First-principles data

According to r2SCAN+rVV10, a freestanding ZrO$_{2}$ membrane with (011) faces and 8 cation layers, derived from the centrosymmetric Pbcn polymorph (indexed on a 5.0 × 5.6 × 5.2 Å cell, bare) (remark: not checked against measurements; the Pbcn crystal isn't quite a minimum; the film left that phase as it relaxed, and what it became depends on the search) has a slab energy in excess of the bulk crystal divided by the total area of both surfaces of 1.777 J m⁻², an E$_{rel}$ (reference: bulk monoclinic P21/c) of 675.4 meV per cation and an absolute vacuum-level difference between the two surfaces of 0.01 eV.
According to r2SCAN+rVV10, an unsupported (111) nanosheet comprising 5 cationic layers of orthorhombic Pca21-Hf$_{0.5}$Zr$_{0.5}$O$_{2}$ (polar axis c, Hf and Zr in alternate planes, with 1 HCl taken up on each face per 45 Å² cell) (remark: not checked against measurements; includes the effect of the field from its faces' net charge) has a surface excess energy per unit area relative to the parent crystal and gaseous HCl at 0 K, averaged over both sides of 0.960 J m⁻², a relative energy (references: bulk monoclinic P21/c and free HCl, 0 K) of 310.5 meV per cation and a total-energy change on adsorption per HCl added to the pristine slab (negative if stabilizing) of -1.991 eV.
At the PBEsol on r2SCAN+rVV10 geometries level, a free-standing (001) film of 6 cation layers cut from tetragonal (P42/nmc) HfO2 (indexed on a 3.6 × 3.6 × 5.2 Å cell, in-plane lattice relaxed, with areas as cut, bare) (remark: not checked against measurements; the film left that phase as it relaxed, and what it became depends on the search) shows a slab energy in excess of the bulk crystal divided by the total area of both surfaces of 0.890 J m⁻², an E$_{rel}$ (reference: bulk monoclinic P21/c) of 370.2 meV per cation and an absolute vacuum-level difference between the two surfaces of 0.00 eV.